First-principles data

compound  symmetry  case  functional  remark  result
reaction HfF* → Hf* + F* on Si-terminated HfSi(210) (axes b < c < a)  -  -  rev-vdW-DF2  -  Hf-F distance in the transition state (breaking bond) 2.92 Å; magnitude of the transition state's imaginary frequency (rigid slab) 86 cm-1; net Bader charge on the adsorbate in the transition state 0.02 e; zero-point correction to the forward barrier -0.01 eV
Si0.5Ge0.5(100), with OH on each dimer's Si and H on its Ge, on alternate sides of the row  -  band of the symmetric Si-C stretch of CH3 bonded to Si (mixed with the symmetric Si-O stretch of O bonded to two Si; the lower in wavenumber of 2 such; one mode per cell) at the reacting site after the step O-H* + SiMe3(NMe2) → O-SiMe3* + HNMe2, 1.2 nm² cell  r²SCAN+rVV10  not checked against measurements; one random arrangement of the alloy; the product may have lower forms  infrared intensity (per cell, field normal to the surface) 0.4 km/mol
amorphous 3:2:1 indium-gallium-zinc oxide  -  O atom (bonded to 2 In and 1 Ga; to 2 In and 2 Ga without the defect; 2.18 Å from the defect) at an O vacancy (charge +2; the missing O was bonded to 1 In and 2 Ga; nearest metals In at 1.9 Å, Ga at 2.2 Å, Ga at 2.7 Å, Ga at 3.4 Å and Ga at 3.5 Å)  DFT-r2SCAN  not checked against measurements; a learned potential made the glass; includes a lasting rearrangement of the glass; without the cell's charged background, about 0.2 eV higher per unit of positive charge; with the core hole its sign may differ  initial-state O 1s binding-energy shift (relative to its element's mean in the defect-free film) -0.27 eV; initial-state O 1s binding-energy shift (relative to the same atom without the defect) -0.69 eV
4H-SiC(0001) with 1 ML OH (one per top Si)  -  reaction O-H* + InMe3 → O-InMe2* + CH4 (first ligand exchange), 0.98 nm² supercell  transition-state theory on HSE06-D3(BJ)//r²SCAN+rVV10 with a ωB97M-V cluster correction  r2SCAN+rVV10 missed its lab check on barriers; on the hexagonally stacked one of this polytype's two terraces  log10 of the rate of crossing the barrier in s⁻¹ (from the gas at 1 Torr, per free site, 100 °C) 0.4; log10 of the rate of crossing the barrier in s⁻¹ (from the gas at 1 Torr, per free site, 200 °C) 0.2; log10 of the rate of crossing the barrier in s⁻¹ (from the gas at 1 Torr, per free site, 300 °C) 0.1; log10 of the rate of crossing the barrier in s⁻¹ (from the gas at 1 Torr, per free site, 400 °C) 0.0; log10 of the rate constant of crossing the barrier in s⁻¹ (from the adsorbed state, 100 °C) 5.0; log10 of the rate constant of crossing the barrier in s⁻¹ (from the adsorbed state, 200 °C) 6.5
ZrF4(-111) in the β phase  -  ligand transfer F* + Ga(CH3)3 → CH3* + GaF(CH3)2, which hands CH3 to a top Zr atom (originally bonded to 6 F), 1.80 nm² surface cell  rev-vdW-DF2//r²SCAN+rVV10  r2SCAN+rVV10 missed its lab check on barriers; a higher saddle may lie on the way; a lower path may exist  activation barrier (from the adsorbed state) 0.53 eV; transition-state energy (relative to the separated reactants) 0.06 eV; reverse barrier (from the adsorbed products) 0.37 eV
InAl3P4  P-43m  Pt interstitial (Pt(i)), ordered phase of the alloy  DD-RSH-CAM  a lower state may be missing; a charge may not be stable; this method missed its lab check  highest stable charge 2 e
a Ge vacancy near the interface of GeO2 on Ge(001)  -  8.4 Å into the Ge from interface 2, at a site bonded to 4 Ge  DFT-HSE06  one site in one model  net spin moment (charge state -1) 1 μB; shortest distance across the vacancy, Ge-Ge (charge state -1) 3.25 Å; largest Hirshfeld spin of one atom, on Ge (charge state -1) 0.18 μB
clean NiO(100) surface  -  etch step CCl4(g) → CCl3 (on 2 Ni) + Cl (on 1 Ni), where the CCl3 is held only through its Cl, with no bond from its C to the surface (CCl4 breaking its C-Cl bond), 1.38 nm² surface cell  r²SCAN+rVV10  no Hubbard U  zero-point correction to the activation barrier (from the adsorbed state) -0.04 eV; zero-point correction to the transition-state energy (relative to the separated reactants) -0.02 eV; zero-point correction to the adsorption energy before reaction 0.02 eV; zero-point correction to the reaction energy (from the separated reactants to the product) 0.00 eV
alpha-quartz SiO2  P3221  C on O's site next to P on Si's site, net spin 1 μB at charge +2 and 2 μB at charge +1, in a metastable form at charge +1  DD-r²SCAN  one charge is never the lowest (negative U); it has rearranged away from the named sites; the pair isn't bound at some charges  mass-weighted displacement ΔQ between the charge states (+2/+1) 10.82 amu^½ Å; largest displacement of an atom between the charge states (+2/+1) 0.76 Å
cubic diamond (carbon)  -  S at a substitutional site paired with Si at a substitutional site (S(C)–Si(C)), charge -1, spin 1/2, about Cs symmetry, nucleus: C with 4 C at 1.53 to 1.59 Å, 4.55 Å from the atom with the most spin  DFT-HSE06  -  isotropic ¹³C hyperfine coupling a 54.4 MHz; axial ¹³C hyperfine coupling b (A∥ = a + 2b) -0.34 MHz; net spin on the atom (in its Voronoi cell) 0.017 electrons; net s spin on the atom (in its PAW sphere) 0.007 electrons; net p spin on the atom (in its PAW sphere) 0.001 electrons
alpha-aluminum(III) oxide  R-3c  La at the Al position paired with a missing O atom (La(Al)–v(O)), spin-1/2 center with charge +1 and roughly C1 symmetry  DFT-HSE06  -  net spin on all the Al atoms 0.50 electrons; net spin on all the La atoms 0.22 electrons; net spin on all the O atoms 0.28 electrons
a shorted capacitor of polar (Pca21) Hf0.5Zr0.5O2 (111) between Ru(0001) electrodes  -  6 cation planes thick, ordered alloy, hcp Ru strained to fit the film, abrupt single-domain model, polarization counted from cubic fluorite, with Al in place of the metal of the electrode's first plane at its top interface  TASK on r²SCAN+rVV10 geometries  not checked against measurements; such voltages were far off in lab checks, mostly with the wrong sign  built-in voltage (top electron barrier minus bottom, at zero displacement field) -0.55 V
chlorinated m-HfO2(-111) with 9.2 Cl/nm²  -  reaction Hf(dmae)3* + Cl* → Hf vacancy + HfCl(dmae)3(g) (dmae = 2-dimethylaminoethoxide) at a top Hf atom (originally bonded to 4 O and 3 Cl), 1.31 nm² surface cell  RPBE//r²SCAN+rVV10  not checked against measurements; includes the strain of a crowded layer; may include a rearrangement of the surface  desorption energy of the etch product -0.31 eV
ScAl  Pm-3m  Ga diffusion via vacancies, substituting for Al, as a complex with a vacant Al site  DFT-r2SCAN  -  Bader charge of Ga (at the transition state) -1.61 e; magnetic moment of Ga (at the transition state) 0 μB; relaxation volume (at the transition state) 7.2 Å³; shortest Ga-Sc distance (at the transition state) 2.87 Å; shortest Ga-Al distance (at the transition state) 3.27 Å
beta-trisilicon tetranitride  -  Os at the Si position (Os(Si)), charge +2, spin 1, about Cs symmetry, nucleus: Si with 4 N at 1.71 to 1.79 Å, 3.1 Å from the atom with the most spin, mean of 2 alike  DFT-HSE06  the ground state is unsure; the isotropic part lacks core polarization  principal ²⁹Si hyperfine value (smallest in size) -5.22 MHz; principal ²⁹Si hyperfine value (middle in size) -5.40 MHz; principal ²⁹Si hyperfine value (largest in size) -8.20 MHz
amorphous In-Ga oxide (In:Ga = 3:1)  -  O atom (bonded to 3 In and 1 Ga; 2.59 Å from the defect) at interstitial H (charge +1; as a hydroxyl; nearest metals Ga at 2.4 Å, In at 2.6 Å, In at 2.7 Å, In at 2.8 Å and In at 3.1 Å)  DFT-r2SCAN  such values missed their lab check; a learned potential made the glass  quadrupole coupling C_Q of ¹⁷O 2.27 MHz; field-gradient asymmetry η 0.42
Si2N2O (disilicon dinitride oxide)  Cmc21  Al at the Si position paired with an O antisite on the N site (Al(Si)–O(N)), charge 0, atom: Al with 2 O at 1.69 to 1.88 Å and 2 N at 1.80 to 1.81 Å, part of the defect  HSE06 ΔSCF on r²SCAN geometries  such values missed their lab check, which had only other elements  core-level Al 2p binding-energy shift (relative to Al on Si's site at charge -1) 1.59 eV
boundary diffusion of Si in fcc Rh along the Σ11 (113)[1-10] symmetric tilt boundary  -  -  DFT-r2SCAN  this method missed its lab check  migration barrier of the pair of substitutional Si and a vacancy on Rh sites (along [1-10]) 1.19 eV; migration barrier of the pair of substitutional Si and a vacancy on Rh sites (along [33-2]) 1.35 eV; migration barrier of the Si interstitial or interstitialcy (along [1-10]) 2.45 eV; migration barrier of the Si interstitial or interstitialcy (along [33-2]) 2.55 eV
amorphous indium-gallium oxide (1:1 In:Ga)  -  O atom (bonded to 2 In and 1 Ga; 3.12 Å from the defect) at an O vacancy holding one H (charge +1; as H on metal; the missing O was bonded to 3 In and 1 Ga; nearest metals In at 2.5 Å, In at 2.5 Å, In at 2.7 Å, Ga at 2.7 Å and In at 3.0 Å)  LAK on r²SCAN geometries  such values missed their lab check; a learned potential made the glass; includes a lasting rearrangement of the glass; the sign means little, as η is near 1  quadrupole coupling C_Q of ¹⁷O -3.92 MHz
Ni(CH3NC(CH3)NCH2)(ads) on NiAl(100) with outermost Al layer  -  -  rev-vdW-DF2  -  shortest bond from adsorbate Ni to surface Al 2.35 Å; shortest bond from adsorbate Ni to surface Ni 2.74 Å; shortest bond from adsorbate C to surface Al 2.06 Å; shortest bond from adsorbate N to surface Al 1.97 Å; longest C-N bond length within the adsorbate 1.48 Å; C-C bond length within the adsorbate 1.51 Å
m-zirconium(IV) oxide  -  Ga at the Zr position (Ga(Zr)), overall spin moment 1 μB when the defect charge is 0, 0 μB when it is -1  DFT-r2SCAN  the same atoms are lower as another defect; such values missed their lab check  effective phonon energy (charge 0, along the 0/-1 configuration coordinate) 24 meV; relaxation energy (charge -1, from the geometry of charge 0) 1.02 eV; Huang Rhys factor (charge -1, from the geometry of charge 0) 25; effective phonon energy (charge -1, along the 0/-1 configuration coordinate) 35 meV; emission width at 0 K (electron capture at charge 0) 0.56 eV
product complex for the gas-phase ligand-exchange reaction WH(O)2Cl + AlH3 → WH2(O)2 + AlH2Cl  -  total electron spin 0  r²SCAN-D4//ωB97X-D3(BJ)  not checked against measurements  enthalpy at 298 K relative to the separated reactants -158.0 kJ/mol
diamond cubic elemental silicon  Fd-3m  S at a substitutional site paired with a Si vacancy (S(Si)–v(Si)), lowest-energy configuration for each charge state  DFT-HSE06  the spin is unsure  lowest principal value of the elastic dipole (positive if it expands the crystal) (charge 0) -30.0 eV; middle principal value of the elastic dipole (positive if it expands the crystal) (charge 0) -10.4 eV; highest principal value of the elastic dipole (positive if it expands the crystal) (charge 0) -2.2 eV
free-standing (101) slab of polar orthorhombic (Pca21) Hf0.5Zr0.5O2 with 8 cation layers  -  1 HF adsorbed for every 37 Å² of each face, alternately stacked Hf and Zr planes, polar direction parallel to c  r²SCAN+rVV10  not checked against measurements; it may have no barrier to the lower form; only metastable  spacing between cation layers 1 and 2 (counted from the polarization's positive face) 1.511 Å; spacing between cation layers 2 and 3 (counted from the polarization's positive face) 1.942 Å; spacing between cation layers 3 and 4 (counted from the polarization's positive face) 1.787 Å; spacing between cation layers 4 and 5 (counted from the polarization's positive face) 1.859 Å; spacing between cation layers 5 and 6 (counted from the polarization's positive face) 1.833 Å; spacing between cation layers 6 and 7 (counted from the polarization's positive face) 1.904 Å